Task: estimate the PBEsol result for B4 magnesia (+3% biaxial strain in the (11-20) plane, other dimensions held).
Answer: softest optical mode frequency at q = 0 (negative if unstable) 183.2 cm^-1

Task: estimate the SevenNet-0+D3(BJ) (machine-learned potential) result for RbTlBi2O4 (C2).
Answer: softest optical mode frequency at q = 0 (negative if unstable) 46.70 cm^-1

Q: What does LDA give for 1T-HfSe2 (P-3m1) (-3% biaxial strain in the (0001) plane)?
A: The softest optical mode frequency at q = 0 (negative if unstable) is 109.7 cm^-1.

Task: estimate the PBE result for monoclinic AgAlMo2O8 (P2).
Answer: softest optical mode frequency at q = 0 (negative if unstable) -44.78 cm^-1

Task: estimate the MACE-MPA-0+D3(BJ) (machine-learned potential) result for Mg3Sb2 (P-3m1) (-0.75% biaxial strain in the (0001) plane).
Answer: softest optical mode frequency at q = 0 (negative if unstable) 71.27 cm^-1

Q: What does PET-OMat-S (machine-learned potential) give for AuCu3-type LuGa3 (+4.5% uniaxial strain along [111])?
A: The softest optical mode frequency at q = 0 (negative if unstable) is 68.13 cm^-1.

Q: What does PBEsol give for InAlN2 (R-3m) (+1% biaxial strain in the (0001) plane)?
A: The softest optical mode frequency at q = 0 (negative if unstable) is 181.7 cm^-1 and the average high-frequency dielectric constant is 7.477.

Task: estimate the PBEsol result for cubic Ag3Sn (Pm-3m) (on the lattice of Pt3Sn).
Answer: softest optical mode frequency at q = 0 (negative if unstable) 125.1 cm^-1

Task: estimate the GFN1-xTB (tight binding) result for trigonal InGaPAs (P3m1).
Answer: softest optical mode frequency at q = 0 (negative if unstable) 38.50 cm^-1

Q: What does SevenNet-0 (machine-learned potential) give for tetragonal ordered Sn0.25Ge0.125Si0.625 (P-42m)?
A: The softest optical mode frequency at q = 0 (negative if unstable) is 88.61 cm^-1.

Q: What does PBEsol give for cubic NaTaO3 (Pm-3m)?
A: The softest optical mode frequency at q = 0 (negative if unstable) is -41.96 cm^-1, the average high-frequency dielectric constant is 5.277, the zero-frequency electronic refractive index (directional average) is 2.297 and the birefringence n∥ − n⊥ relative to the optic axis is 0.000.

Q: What does PET-MAD-S 1.6 (machine-learned potential) give for trigonal ordered CdS0.75Te0.25 (P3m1) (-3.6% biaxial strain in the (0001) plane, other dimensions held)?
A: The softest optical mode frequency at q = 0 (negative if unstable) is 20.11 cm^-1.

Q: What does PET-OMat-S (machine-learned potential) give for Pb2BiAsS6 (C2/m)?
A: The softest optical mode frequency at q = 0 (negative if unstable) is -68.52 cm^-1.

Q: What does WC give for orthorhombic ordered Sn0.5Si0.5O2 (Cmmm)?
A: The softest optical mode frequency at q = 0 (negative if unstable) is 99.98 cm^-1.

Q: What does PET-MAD-S 1.6 (machine-learned potential) give for orthorhombic Ca2AgPb (Amm2)?
A: The softest optical mode frequency at q = 0 (negative if unstable) is 66.58 cm^-1.

Q: What does PBE give for tetragonal Si2CGe (P-4m2)?
A: The softest optical mode frequency at q = 0 (negative if unstable) is 147.2 cm^-1.

Q: What does PET-MAD-S 1.6+D3(BJ) (machine-learned potential) give for YSc2Al2N5 (Imm2)?
A: The softest optical mode frequency at q = 0 (negative if unstable) is -189.2 cm^-1.

Task: estimate the AM05 result for cubic aurous sulfide (Pn-3m).
Answer: softest optical mode frequency at q = 0 (negative if unstable) 24.11 cm^-1

Task: estimate the PET-OMat-S (machine-learned potential) result for Pd2MnNiO4 (C2/m).
Answer: softest optical mode frequency at q = 0 (negative if unstable) 111.3 cm^-1

Q: What does SevenNet-l3i5 (machine-learned potential) give for tetragonal Sr2H2ClBr (P4mm)?
A: The softest optical mode frequency at q = 0 (negative if unstable) is 80.62 cm^-1.

Q: What does SevenNet-0 (machine-learned potential) give for rhombohedral KNbSe3 (R3m)?
A: The softest optical mode frequency at q = 0 (negative if unstable) is 38.82 cm^-1.

Q: What does PBEsol give for rhombohedral ordered Ge0.75Si0.25O2 (R-3) (+1.2% biaxial strain in the (0001) plane)?
A: The softest optical mode frequency at q = 0 (negative if unstable) is 176.9 cm^-1, the average high-frequency dielectric constant is 5.325 and the zero-frequency electronic refractive index (directional average) is 2.308.

Task: estimate the PBE result for tetragonal lead zirconium oxide (P4mm).
Answer: softest optical mode frequency at q = 0 (negative if unstable) -51.37 cm^-1 and average high-frequency dielectric constant 6.017
Experimentally, PbZrO3 (Pbam) has an electronic permittivity of 4.8.

Q: What does MACE-MPA-0 (machine-learned potential) give for monoclinic CoPt2NiSi4 (Pm)?
A: The softest optical mode frequency at q = 0 (negative if unstable) is 67.85 cm^-1.